DFT results

* second intermediate in the aqueous cleavage of the Si-O bond of SiF3-OSi(OH)3 (a cluster model of SiO2) by HO2⁻ (keeping its O-O bond), 3 further explicit waters, etchant at 1 mol/L, associative path; at this point: adduct: B3LYP-D4/C-PCM Si–O(leaving group) distance 1.644 Å
* second transition state in the aqueous cleavage of the Si-O bond of Si(CH3)2-O in the ring Si(CH3)2O(SiH2O)2 (a cluster model of a low-k organosilicate) by F⁻, 3 further explicit waters, etchant at 1 mol/L, associative path; at this point: Si-O breaks: B3LYP-D4/C-PCM Si–O(leaving group) distance 2.149 Å, absolute value of the imaginary frequency 76 cm-1
* the first transition state in the aqueous cleavage of the Si-O bond of Si(OH)3-OSiH3 (a cluster model of SiO2) by water (helped by HF), 3 further explicit waters, etchant at 1 mol/L, associative path; at this point: Si-O forms: B3LYP-D4/C-PCM Si–O(leaving group) distance 1.667 Å, absolute value of the imaginary frequency 128 cm-1, d(Si–O) of the forming bond 2.258 Å, attack angle relative to the bond to the leaving group 177 degrees
* transition state of the first step in aqueous-phase Si-O cleavage of the SiO₂ model compound Si(OH)₃-OSiH₃ by H₃PO₄ plus H₃O⁺, 3 further explicit waters, etchant at 1 mol/L, its parts already together, associative path; at this point: Si-O forms and 2 H transfers: B3LYP-D4/C-PCM Si–O(leaving group) distance 1.627 Å, absolute value of the imaginary frequency 146 cm-1, d(Si–O) of the forming bond 2.149 Å, attack angle relative to the bond to the leaving group 86 degrees
* second transition state in the aqueous cleavage of the Si-O bond of Si(OH)3-OB(OH)2 (a cluster model of borosilicate glass) by HF with H3O⁺, 3 further explicit waters, etchant at 1 mol/L, its parts already together, associative path; at this point: Si-O breaks and 2 H transfers: B3LYP-D4/C-PCM Si–O(leaving group) distance 1.886 Å, absolute value of the imaginary frequency 577 cm-1
* second intermediate in the aqueous cleavage of the Si-O bond of Si(CH2NH2)(OH)2-OSiH3 (a cluster model of a low-k film or a silane's monolayer) by water (helped by H3PO4), 3 further explicit waters, etchant at 1 mol/L, associative path; at this point: adduct: B3LYP-D4/C-PCM Si–O(leaving group) distance 1.813 Å
* the first intermediate in the aqueous cleavage of the Si-O bond of Si(OH)3-OH by H2SO4, 3 further explicit waters, etchant at 1 mol/L, its parts already together, associative path; at this point: adduct: B3LYP-D4/C-PCM Si–O(leaving group) distance 1.653 Å
* second TS in the Si-O bond-breaking reaction of the SiO₂ model cluster Si(OH)₃-OSiH₃ with HF₂⁻(aq), 3 further explicit waters, etchant at 1 mol/L, associative path; at this point: Si-O breaks and H transfer: B3LYP-D4/C-PCM Si–O(leaving group) distance 2.255 Å, absolute value of the imaginary frequency 152 cm-1
* second intermediate in the aqueous cleavage of the Si-O bond of Si(C2H5)(OH)2-OSiH3 (a cluster model of a low-k film or a silane's monolayer) by HF, 3 further explicit waters, etchant at 1 mol/L, associative path; at this point: adduct: B3LYP-D4/C-PCM Si–O(leaving group) distance 2.011 Å, d(Si–F) of the new bond 1.704 Å, ∠(new ligand–central atom–leaving group) 173 degrees
* second intermediate in the aqueous cleavage of the Si-O bond of Si(OSiH3)(OH)2-OSiH3 (a cluster model of SiO2) by two HF, 3 further explicit waters, etchant at 1 mol/L, its parts already together, associative path; at this point: adduct: B3LYP-D4/C-PCM Si–O(leaving group) distance 1.860 Å, d(Si–F) of the new bond 1.704 Å, ∠(new ligand–central atom–leaving group) 179 degrees
* second intermediate in the aqueous cleavage of the Si-O bond of Si(OH)2-O in the ring Si(OH)2O(SiH2O)3 (a cluster model of SiO2) by H3PO4, 3 further explicit waters, etchant at 1 mol/L, associative path; at this point: adduct: B3LYP-D4/C-PCM Si–O(leaving group) distance 2.022 Å
* the first transition state in the aqueous cleavage of the Si-O bond of Si(CH3)(OH)2-OSi(OH)3 (a cluster model of a low-k organosilicate) by OH⁻, 3 further explicit waters, etchant at 1 mol/L, associative path; at this point: Si-O forms and H transfer: B3LYP-D4/C-PCM Si–O(leaving group) distance 1.673 Å, absolute value of the imaginary frequency 748 cm-1, d(Si–O) of the forming bond 2.005 Å, attack angle relative to the bond to the leaving group 89 degrees
* first intermediate (INT1) of the SiF₃-OSiF₃ + HF₂⁻ reaction in water (Si–O bond cleavage, cluster model of SiO₂), 3 further explicit waters, etchant at 1 mol/L, associative path; at this point: adduct: B3LYP-D4/C-PCM Si–O(leaving group) distance 1.679 Å
* transition state 2 for aqueous-phase rupture of the Si–O bond by H₂O in a Si(OH)₃-OSi(OH)₃ cluster representing SiO₂, 4 further explicit waters, in pure water, associative path; at this point: Si-O breaks and H transfer: B3LYP-D4/C-PCM Si–O(leaving group) distance 1.939 Å, absolute value of the imaginary frequency 541 cm-1
* transition state (TS) of the reaction Si(OCH₃)₃(CH₂CH₂CH₃)(g) + Si(OH)(CH₃)(OSiH₃)₂(g) → Si(CH₃)(OSiH₃)₂(OSi(OCH₃)₂(CH₂CH₂CH₃))(g) + CH₃OH(g), singlet path; second reactant: a molecular model of a silanol beside a methyl; surface modeled: a low-k organosilicate: ωB97X-D3(BJ) Si-O distance (breaking bond) 1.82 Å, Mayer bond order (MBO) of the Si–O bond being broken 0.78, H-O distance (breaking bond) 1.26 Å, Mayer bond order (MBO) of the H–O bond being broken 0.36, bond-forming Si···O distance 1.95 Å, Mayer bond order of the forming Si-O bond 0.66
* the intermediate in the aqueous cleavage of the Si-O bond of Si(OH)3-OCH3 (a cluster model of deposited SiO2) by HF with H3O⁺, 3 further explicit waters, etchant at 1 mol/L, its parts already together, associative path; at this point: adduct: B3LYP-D4/C-PCM Si–O(leaving group) distance 1.937 Å, d(Si–F) of the new bond 1.677 Å, ∠(new ligand–central atom–leaving group) 177 degrees
* first transition state in the aqueous cleavage of the Si-O bond of Si(OH)2-O in the ring Si(OH)2O(SiH2O)4 (a cluster model of SiO2) by HF2⁻, 3 further explicit waters, etchant at 1 mol/L, associative path; at this point: Si-F forms: B3LYP-D4/C-PCM Si–O(leaving group) distance 1.652 Å, absolute value of the imaginary frequency 126 cm-1, d(Si–F) of the forming bond 2.104 Å, attack angle relative to the bond to the leaving group 82 degrees
* first transition state in the aqueous cleavage of the Si-O bond of Si(CH3)(OH)2-OSiH3 (a cluster model of a low-k organosilicate) by HF with HCl, 3 further explicit waters, etchant at 1 mol/L, its parts already together, associative path; at this point: Si-F forms and 2 H transfers: B3LYP-D4/C-PCM Si–O(leaving group) distance 1.631 Å, absolute value of the imaginary frequency 260 cm-1, d(Si–F) of the forming bond 2.169 Å, attack angle relative to the bond to the leaving group 85 degrees
* the first transition state in the aqueous cleavage of the Si-O bond of Si(OH)-O at a bridgehead of the cage Si(OSiH2O)3SiH (a cluster model of SiO2) by acid hydrolysis with H3O⁺, 3 further explicit waters, etchant at 1 mol/L, associative path; at this point: Si-O forms and H transfer: B3LYP-D4/C-PCM Si–O(leaving group) distance 1.722 Å, absolute value of the imaginary frequency 78 cm-1, d(Si–O) of the forming bond 2.162 Å, attack angle relative to the bond to the leaving group 180 degrees
* transition state 2 for aqueous-phase rupture of the Si–O bond by F⁻ in a Si(OSiH₃)₃-OH cluster representing SiO₂, 3 further explicit waters, etchant at 1 mol/L, associative path; at this point: Si-O breaks and H transfer: B3LYP-D4/C-PCM Si–O(leaving group) distance 3.027 Å, absolute value of the imaginary frequency 832 cm-1
* second transition state in the aqueous cleavage of the Si-O bond of Si(OSiH3)2(OH)-OSiH3 (a cluster model of SiO2) by water (helped by NH4⁺), 3 further explicit waters, etchant at 1 mol/L, associative path; at this point: H transfer: B3LYP-D4/C-PCM Si–O(leaving group) distance 1.883 Å, absolute value of the imaginary frequency 548 cm-1
* reaction intermediate for Si–O bond cleavage by HF₂⁻ in the SiO₂ cluster model Si(OSiH₃)(OH)F-OSiH₃ in aqueous solution, 3 further explicit waters, etchant at 1 mol/L, associative path; at this point: adduct: B3LYP-D4/C-PCM Si–O(leaving group) distance 1.680 Å
* the third intermediate in the aqueous cleavage of the Si-O bond of Si(OH)F2-OSiH3 (a cluster model of SiO2) by water (helped by H2PO4⁻), 3 further explicit waters, etchant at 1 mol/L, associative path; at this point: adduct: B3LYP-D4/C-PCM Si–O(leaving group) distance 2.010 Å
* second transition state in the aqueous cleavage of the Si-O bond of Si(OH)2-O in the ring Si(OH)2O(Si(OH)2O)3 (a cluster model of SiO2) by HF, 3 further explicit waters, etchant at 1 mol/L, associative path; at this point: H transfer: B3LYP-D4/C-PCM Si–O(leaving group) distance 1.712 Å, absolute value of the imaginary frequency 327 cm-1